ordered Cu2ZrSe1.5S1.5 (space group Cm) by PET-OMAD-S+D3(BJ) (machine-learned potential) => incompressibility 63 GPa